Relaxed structures from a DFT study of a free-standing 0.65 nm thick (11-20) film of MoP (P-6m2); 4 atomic layers, with 5.6 F atoms/nm² adsorbed in an ordered layer on the top face

They can include metastable forms, forms that only their symmetry keeps from distorting, and reference structures, such as a clean host or a free molecule. Many lattices were held, and may come from another functional.

A film (1 F, 4 Mo and 4 P atoms), relaxed in PBEsol:
9
Lattice="3.1801 0 0 0 5.6048 0 0 0 19.9" pbc="T T F"
P 1.545 4.742 7.321
Mo 3.135 2.975 7.738
Mo 3.135 5.568 9.045
P 1.545 1.828 9.068
P 1.546 4.649 10.646
Mo 3.136 2.816 10.67
Mo 3.136 0.212 11.971
P 1.546 1.965 12.375
F 1.553 2.863 13.735

A film (1 F, 4 Mo and 4 P atoms), relaxed in PBEsol:
9
Lattice="3.1801 0 0 0 5.6048 0 0 0 19.9" pbc="T T F"
P 1.723 4.617 7.208
Mo 0.132 2.835 7.582
P 1.723 1.696 8.912
Mo 0.132 5.448 8.929
Mo 0.132 2.68 10.472
P 1.723 4.551 10.521
Mo 0.132 5.523 12.023
P 1.723 1.728 12.114
F 0.132 4.611 13.656

A film (1 F, 4 Mo and 4 P atoms), relaxed in r2SCAN:
9
Lattice="3.1801 0 0 0 5.6048 0 0 0 19.9" pbc="T T F"
P 1.723 4.62 7.182
Mo 0.132 2.822 7.534
P 1.723 1.711 8.893
Mo 0.132 5.454 8.923
Mo 0.132 2.68 10.472
P 1.723 4.559 10.532
P 1.723 1.732 12.146
Mo 0.132 5.515 12.05
F 0.132 4.596 13.686

A film (1 F, 4 Mo and 4 P atoms), relaxed in PBEsol:
9
Lattice="3.1801 0 0 0 5.6048 0 0 0 19.9" pbc="T T F"
P 1.575 4.698 7.359
Mo 3.165 2.917 7.741
P 1.575 1.776 9.059
Mo 3.165 5.522 9.09
P 1.575 4.582 10.633
Mo 3.165 2.724 10.65
Mo 3.165 0.01 12.166
P 1.575 1.883 12.342
F 1.575 4.906 13.431

A film (1 F, 4 Mo and 4 P atoms, net moment 0.4 μB), relaxed in r2SCAN:
9
Lattice="3.1801 0 0 0 5.6048 0 0 0 19.9" pbc="T T F"
P 1.575 4.707 7.325
Mo 3.165 2.905 7.696
P 1.575 1.786 9.037
Mo 3.165 5.518 9.086
P 1.575 4.589 10.646
Mo 3.165 2.727 10.65
Mo 3.165 0.002 12.197
P 1.575 1.888 12.36
F 1.575 4.894 13.475
